formula, symmetry, theory, remark, energy of mixing from Cs2AgBiBr6 and Cs2AgBiI6 in the Fm-3m structure [meV/atom]
tetragonal BiAgCs2I4Br2, "I4/mmm, no. 139", PBE, doubtful: it includes the strain energy of another functional's geometry, 4.606